DFT results

When the transition state of the gas-phase abstraction Al(CH3CH(CH3)O)(CH3)2 + NH2 → Al(CH3CH(CH3)O)(CH2)(CH3) + NH3 (doublet path) is calculated with ωB97X-D3(BJ), the r_C–H (breaking bond) is 1.36 Å, the Mayer bond index of the breaking C···H bond is 0.51, the d(N–H) of the forming bond is 1.40 Å and the N–H Mayer bond order (forming bond) is 0.35.
We ran ωB97X-D3(BJ) on Cu(dmap)2 + OH → Cu(CH<sub>3</sub>N(CH<sub>2</sub>)CH<sub>2</sub>CH(CH<sub>3</sub>)O)(dmap) + H<sub>2</sub>O (gas-phase abstraction) (dmap: 1-dimethylamino-2-propoxide) and found that its C–H bond distance (reacting bond, first reactant) is 1.10 Å, its Mayer bond index for the C-H bond that reacts in the first reactant is 0.96, its Cu partial charge in the first reactant (Hirshfeld scheme) is 0.57 e and its Hirshfeld partial charge on C at the reaction center of the first reactant is -0.07 e.
When the transition state of the gas-phase abstraction Ta(CH3)3Cl2 + Br → Ta(CH2)(CH3)2Cl2 + HBr (doublet path) is calculated with ωB97X-D3(BJ), the r_C–H (breaking bond) is 1.86 Å, the Mayer bond index of the breaking C···H bond is 0.14, the d(Br–H) of the forming bond is 1.46 Å and the Br–H Mayer bond order (forming bond) is 0.85.
We ran ωB97X-D3(BJ) on the Si(OCH<sub>2</sub>)(OCH<sub>3</sub>)<sub>3</sub> + HBr abstraction channel of the gas-phase Br + Si(OCH<sub>3</sub>)<sub>4</sub> reaction and found that its C–H bond distance (reacting bond, first reactant) is 1.10 Å, its Mayer bond index for the C-H bond that reacts in the first reactant is 0.97 and its Hirshfeld partial charge on C at the reaction center of the first reactant is -0.02 e.
We ran ωB97X-D3(BJ) on the transition state for the oxidative addition reaction RhCl3 + CH4 → RhH(CH3)Cl3 in the gas phase (reaction in the triplet state) and found that its r_C–H (breaking bond) is 2.37 Å, its Mayer bond index of the breaking C···H bond is 0.02, its d(Rh–C) of the forming bond is 2.02 Å, its Rh–C Mayer bond order (forming bond) is 1.01, its d(Rh–H) of the forming bond is 1.53 Å and its Rh–H Mayer bond order (forming bond) is 0.82.
We ran ωB97X-D3(BJ) on the transition state of the gas-phase abstraction Rh(MeCp)(chd) + NH2 → Rh(cyclo[CH2CHCHCHCHCH])(MeCp) + NH3 (doublet path; chd: 1,3-cyclohexadiene) and found that its r_C–H (breaking bond) is 1.32 Å, its Mayer bond index of the breaking C···H bond is 0.58, its d(N–H) of the forming bond is 1.40 Å and its N–H Mayer bond order (forming bond) is 0.37.